DFT results

Task: estimate the WC result for Li3PS4 (lithium tetrathiophosphate) (space group I-42m, No. 121) (remark: doubtful: it includes the strain energy of another functional's geometry).
Answer: formation energy per atom -0.95 eV atom⁻¹

Task: estimate the LAK result for SrPt2 (space group Fd-3m) (remark: doubtful).
Answer: DOS within ~0.4 eV of EF 0.509 states/eV per atom

Q: What does SevenNet-l3i5+D3(BJ) (machine-learned potential) give for a sheet of HfSe2 (two layers, parallel, Se over a deeper Se)?
A: The interlayer binding energy Eb of the two sheets is 0.399 J m-2.

Q: What does MACE-MPA-0 (machine-learned potential) give for Mg2 O2 S1 Se1 (space group R3m, No. 160) (2 + 2 superlattice)?
A: The mean atomic volume is 15.2 Å3/atom.